When the carbon-oxygen pair (C_N–O_i) in β-trisilicon tetranitride (charge 0, spin 1/2, on the N site with 3 Si at a mean 1.74 Å, about Cs symmetry, nucleus: N with 3 Si at 1.73 to 1.75 Å, 3.38 Å from the atom with the most spin, mean of 2 alike) is calculated with PBEsol on HSE06 geometries, the isotropic ¹⁴N hyperfine coupling a is 5.38 MHz, the axial ¹⁴N hyperfine coupling b (A∥ = a + 2b) is 1.19 MHz, the quadrupole coupling eQVzz/h of ¹⁴N is -2.25 MHz and the net spin on the atom (in its Voronoi cell) is 0.022 electrons.